First-principles data

With PBEsol, we obtain for orthorhombic Hf₂WVO₈ (Cmmm) a V/N of 12 Å3/atom.
Calculations on tetragonal NiMo (P4/mmm) with LDA yield an electronic density of states near the Fermi level (within about 0.2 eV) of 1.086 states/eV per atom and a Fermi velocity averaged over the Fermi surface of 3.958 10⁵ m/s.
With PBE, we obtain for tetragonal Sr₂ZrRuO₆ (I4/m) (at a pressure of 1.5 GPa) a calculated band-gap energy of 0.0 eV.
With vdW-DF-cx, we obtain for monoclinic BaSrTi₂O₆ (BST 50/50) (Pm) an effective mass of electrons of 0.64 mₑ.
With PBEsol, we obtain for rhombohedral B₄AlNP₄ (R3m) (remark: without LO-TO splitting) a maximum zone-center phonon frequency (no LO-TO splitting) of 893 cm-1.
Calculations on ScInAlN3 (Cm) (-2.4% biaxial strain in the (001) plane) with PBEsol yield a V/N of 11 Å3/atom.
Calculations on orthorhombic Pd₃Fe (Pmmn) with vdW-DF yield a calculated band-gap energy of 0.0 eV. When Pd3Fe (Pm-3m) is measured, the band gap is 0 eV (a metal, no gap).
Calculations on trigonal Sc₂AlN₃ (P3̄m1) (at a pressure of 3 GPa) with PBE yield a calculated band-gap energy of 0.4 eV.
Calculations on orthorhombic TlInSeTe (Ima2) ((010) plane strained biaxially by -1%) with PET-OMAD-S (machine-learned potential) yield an E_strained − E_unstrained of 0.990 meV/atom and an avg. in-plane stress (+ = tension) of -0.559 GPa.
Calculations on rhombohedral RbAuC₂N₂ (R3̄) ((0001) plane strained biaxially by -1.6%) with PBE yield a strain along the (0001) plane normal of 1.155 %.
With PBE, we obtain for hexagonal Zr₃S (P6₃22) a V/N of 22 Å3/atom.
With GW (G₀W₀@PBE), we obtain for rhombohedral KO₃Br (R3m) a calculated band-gap energy of 6.6 eV.
Calculations on hexagonal ScRe₆Ge₆ (P6/mmm) with MACE-MPA-0 (machine-learned potential) yield a shear modulus (VRH average) of 53.38 GPa, an isotropic Young's modulus in the Voigt–Reuss–Hill (VRH) scheme of 147.7 GPa, a C11 of 299.4 GPa, a C12 of 191.0 GPa, a C13 of 128.7 GPa and a C33 of 397.7 GPa.
With PBE, we obtain for tetragonal LaPdGa₆ (P4/mmm) (-3.6% equibiaxial strain in (110), other strain components zero) (remark: doubtful) an E_strained − E_unstrained of 31.86 meV/atom.
With r²SCAN, we obtain for a sheet of TaS2 (+0.8% biaxial strain in its plane) a calculated band-gap energy of 0.0 eV.
Calculations on monoclinic Ga₃Al₃As₂Sb₄ (Cm) with PBE+D3(BJ) yield an E_form of -0.2 eV per atom.
With PBEsol, we obtain for Mg4ZnO5 (C2/m) a calculated band-gap energy of 3.4 eV.
Calculations on tetragonal AgZn (P4/mmm) ([110]–[001] shear strain: +3%) with PBE yield a calculated band-gap energy of 0.0 eV. Measurements on unstrained AgZn (phase not stated) find a band gap of 0 eV (metallic, no gap).
Calculations on a sheet of ZrS3 with HSEsol yield an electron affinity of 4.6 eV.
With PBEsol, we obtain for orthorhombic NaLiCo₂O₄ (Pmm2) (-1.6% [001] uniaxial strain) an E_strained − E_unstrained of 0.557 meV/atom and a uniaxial stress (tension positive) of -0.706 GPa.
Calculations on LaNiAl (Pnma) with PBE yield a max. atomic spin moment ms of 0.000 μ_B.
Calculations on 2H-copper(I) gallium oxide with PBE yield a calculated band-gap energy of 1.1 eV. As measured, CuGaO2 (phase not stated) has an optical gap of 3.6 eV (direct absorption edge, at F and L points).
With r²SCAN, we obtain for monoclinic AgHgAsS₃ (Cc) ((001) plane strained biaxially by -1.5%) an effective mass of electrons of 0.78 mₑ.
With MACE-MPA-0 (machine-learned potential), we obtain for Sc2InGaN4 (I4/mmm) (-1.5% biaxial strain in the (001) plane) a V/N of 11 Å3/atom.
With PBEsol, we obtain for trigonal In₃NAsSb (P3m1) (at a pressure of 1.5 GPa) an a-axis length of 4.066 Å, a lattice parameter c of 20.75 Å, a density ρ of 6.206 g cm⁻³, a mean distance to the closest neighbouring atom of 2.432 Å, a distance from arsenic to the closest atom in its first coordination shell of 2.547 Å and a distance from As to its farthest first-shell neighbor of 2.588 Å.
Calculations on Mg3Ag2Te4 (P-43m) with PET-OMat-S (machine-learned potential) yield an E_form of -0.6 eV per atom.
Calculations on triclinic Zr₂N₂O (P1) (-4.5% [001] uniaxial strain) with r²SCAN yield a calculated lowest direct bandgap of 2.194 eV.
With PBE, we obtain for trigonal Sc₂TaNbN₄ (P3m1) (ordered, space group P3m1, 30% unlike pairs) an electronic density of states near the Fermi level (within about 0.4 eV) of 0.123 states/eV per atom and a relative energy taking the P6̄m2 atomic ordering with 40% unlike-species pairs as zero of 84.79 meV/atom.
Calculations on 4H-SiC (P63mc) with LDA (VWN) yield a calculated lowest direct bandgap of 3.303 eV. Experimentally, SiC (3C, F-43m) has a smallest direct gap of 6.0 eV (298 K).
With r²SCAN, we obtain for trigonal CaTiMoO₆ (P312) an effective mass of electrons of 2.49 mₑ.
Calculations on hexagonal VNbC₂ (P6̄m2) (at a pressure of 15 GPa) with LDA yield an electronic density of states near the Fermi level (within about 0.2 eV) of 0.879 states/eV per atom, a Fermi velocity averaged over the Fermi surface of 2.848 10⁵ m/s and a max. atomic spin moment ms of 0.001 μ_B.
With PET-OMAD-S (machine-learned potential), we obtain for Y2Sc3N5 (Immm) a V/N of 12 Å3/atom.